crystal	space group	case	theory	result
zinc-blende SnGe	-	at 4 GPa	r²SCAN	V/N 27.0 Å³ per atom
Li2TaNbO6	R-3	-	SevenNet-l3i5+D3(BJ) (machine-learned potential)	Hill-averaged shear modulus G<sub>H</sub> 82.42 GPa; aggregate Young's modulus Y (VRH) 207.2 GPa; C11 246.6 GPa; C12 64.00 GPa; C13 103.5 GPa; C33 246.9 GPa
ZrSe<sub>2</sub>	P-3m1	-	PBE+D3(BJ)	V/N 24.3 Å³ per atom
CrPbGeO<sub>5</sub>	C2/c	-	PBE+U	magnetic moment 0.25 μB/atom
InTlHg<sub>4</sub>Sr<sub>2</sub>	R-3m	-1.2% uniaxial strain along [0001]	MACE-MPA-0 (machine-learned potential)	V/N 28.4 Å³ per atom
Y<sub>2</sub>PTe<sub>2</sub>S	P-3m1	at 8 GPa	r²SCAN	a-axis lattice constant 3.774 Å; cell length c 10.87 Å; theoretical density 6.146 g/cm^3; average nearest-neighbor distance ⟨d<sub>NN</sub>⟩ 2.721 Å; minimum first-shell coordination distance d<sub>min</sub> of P 2.794 Å; maximum distance from P to its first-shell neighbors 2.794 Å
GaIn<sub>3</sub>Sb<sub>4</sub>	Cm	-0.5% biaxial strain in the (001) plane	PBE	total energy per atom referenced to zero strain 0.340 meV/atom; mean in-plane stress σ<sub>∥</sub> (positive = tensile) -0.315 GPa
Ge<sub>2</sub>SiN<sub>4</sub>	I-42d	-2% biaxial strain in the (001) plane	LDA	calculated band gap 2.96 eV